Calculated properties

We ran DFT (PBEsol) on Fe6In2B (space group P-62m) and found that its arithmetic mean of the Voigt and Reuss shear moduli is 38.93 GPa, its modulus of elasticity (Hill average) is 106.5 GPa, its elastic constant C11 is 174.2 GPa, its elastic constant C12 is 143.0 GPa, its elastic constant C13 is 94.35 GPa and its elastic constant C33 is 203.0 GPa. We ran PET-OMAD-S (machine-learned potential) on Ti2TaNbSe8 (space group Cm) and found that its arithmetic mean of the Voigt and Reuss shear moduli is 28.25 GPa, its modulus of elasticity (Hill average) is 70.69 GPa, its maximum phonon frequency at Γ (simulation cell) is 275.8 cm-1, its mixing enthalpy with respect to C2/m TiNbSe4 and C2/m TiTaSe4 is -0.354 meV/atom, its polycrystalline Poisson's ratio ν (Hill average) is 0.251 and its longitudinal sound speed in the polycrystalline material is 3.842 km/s. We ran DFT (PBEsol) on trigonal Al2Ge2O8Sr (space group #147) and found that its arithmetic mean of the Voigt and Reuss shear moduli is 34.05 GPa, its modulus of elasticity (Hill average) is 90.63 GPa, its elastic constant C11 is 152.8 GPa, its elastic constant C12 is 78.50 GPa, its elastic constant C13 is 55.52 GPa and its elastic constant C33 is 127.2 GPa. When orthorhombic N3ScY2 (space group #36) is calculated with MACE-MPA-0 (machine-learned potential) (remark: doubtful), the arithmetic mean of the Voigt and Reuss shear moduli is 53.24 GPa, the modulus of elasticity (Hill average) is 139.3 GPa and the polycrystalline Poisson's ratio ν (Hill average) is 0.309. When tetragonal Au8In (space group #139) is calculated with PET-MAD-S 1.6 (machine-learned potential), the arithmetic mean of the Voigt and Reuss shear moduli is 17.58 GPa, the modulus of elasticity (Hill average) is 50.09 GPa, the elastic constant C11 is 137.0 GPa, the elastic constant C12 is 94.40 GPa, the elastic constant C13 is 100.5 GPa and the elastic constant C33 is 130.3 GPa. We ran EAM (force field) on Fe2Co5NiPd4 (space group Cm) and found that its arithmetic mean of the Voigt and Reuss shear moduli is 51.62 GPa, its modulus of elasticity (Hill average) is 140.7 GPa, its maximum phonon frequency at Γ (simulation cell) is 260.2 cm-1, its mixing enthalpy with respect to C2/m Fe2Co5Ni5 and C2/m Fe2Co5Pd5 is 9.398 meV/atom, its polycrystalline Poisson's ratio ν (Hill average) is 0.363 and its longitudinal sound speed in the polycrystalline material is 4.954 km/s. When hexagonal CaPd12 (space group #191) is calculated with PET-OMAD-S (machine-learned potential), the arithmetic mean of the Voigt and Reuss shear moduli is 39.62 GPa, the modulus of elasticity (Hill average) is 110.0 GPa, the elastic constant C11 is 226.4 GPa, the elastic constant C12 is 135.6 GPa, the elastic constant C13 is 120.2 GPa and the elastic constant C33 is 260.8 GPa. We ran MACE-MPA-0 (machine-learned potential) on triclinic As3Be2PPbSn (space group #1) and found that its arithmetic mean of the Voigt and Reuss shear moduli is 31.41 GPa, its modulus of elasticity (Hill average) is 81.62 GPa, its maximum phonon frequency at Γ (simulation cell) is 549.1 cm-1, its polycrystalline Poisson's ratio ν (Hill average) is 0.299, its longitudinal sound speed in the polycrystalline material is 4.446 km/s and its transverse sound velocity v_t of the polycrystalline aggregate is 2.379 km/s.